DFT results

r2SCAN predicts that In2O3: In2O3 with 3 O removed, in charge state +2, structure b8d506 has an energy from the start of 0.12 eV.
r2SCAN gives Si: the Si(001) surface with 1 Br, 1 Cl and 2 H added, structure 2938a1 an energy from the start of -1.72 eV.
PBEsol gives SiC: 4H-SiC with 2 C added, structure afda67 an energy from the start of 2.96 eV.
PBEsol gives Ru: the Ru(0001) surface with 1 O and 2 H added, structure d65539 an energy from the start of -0.27 eV.
PBEsol predicts that HfO2: monoclinic HfO2 with 1 Si added, and 1 Hf and 2 O removed, in charge state +2, structure d2ad97 has an energy from the start of 0.60 eV.
r2SCAN gives GaN: GaN with 4 H added, structure 3f3da1 an energy from the start of -1.91 eV.
PBEsol predicts that InP: InP with 3 P removed, in charge state +1, structure dfd829 has an energy from the start of -0.24 eV.
PBEsol gives C: diamond with 1 S, 2 Si and 1 H added, and 3 C removed, in charge state −1, structure fa7d3c an energy from the start of 0.30 eV.
PBEsol predicts that BN: monolayer hexagonal BN with 2 B and 2 O added, and 1 N removed, structure e3e669 has an energy from the start of -0.34 eV.
r2SCAN predicts that SiO2: α-quartz with 3 Ge and 1 O added, and 3 Si removed, in charge state −2, structure 19a4a7 has an energy from the start of -1.12 eV.
r2SCAN gives InSe: monolayer InSe with 1 Au and 2 O added, and 1 Se removed, structure 43001a an energy from the start of -3.75 eV.
PBEsol predicts that ZrO2: monoclinic ZrO2 with 2 C and 1 Y added, and 1 Zr removed, in charge state −1, structure 0c5823 has an energy from the start of -3.68 eV.
PBEsol predicts that GaAs: the GaAs(110) surface with 1 O, 1 S and 2 H added, structure ab40af has an energy from the start of -1.34 eV.
r2SCAN gives MoS2: monolayer MoS2 with 1 Mo, 1 O and 2 H added, structure 3f6e79 an energy from the start of -3.06 eV.
r2SCAN gives AlN: AlN with 1 C, 1 Sc and 3 H added, and 1 Al removed, structure 70b07b an energy from the start of -0.59 eV.
PBEsol gives Al2O3: α-Al2O3 with 1 C and 1 H added, and 1 Al and 2 O removed, in charge state +2, structure 6e2123 an energy from the start of -1.40 eV.
PBEsol predicts that WS2: monolayer WS2 with 3 W removed, structure 896df9 has an energy from the start of -0.13 eV.